Simulation summary

Crystal & Symmetry & System & Theory & Remark & min. Hg–1NN distance [angstrom] & First-shell Hg bond distance (max.) [angstrom] \\
\hline
Hg2 Mg1 S3 & Cc, no. 9 & - & HSE06 & - & 2.559 & 2.564 \\
Hg1 Mg1 O2 & R$\bar{3}$m, no. 166 & P = 16 GPa & HSE06 & doubtful: two programs disagree under PBEsol & 1.950 & 1.950 \\
Hg1 S4 Zn3 & Cm, no. 8 & - & HSE06 & - & 2.511 & 2.525 \\
Hg1 O2 Zn1 & C2/c, no. 15 & - & r²SCAN & - & 2.011 & 2.011 \\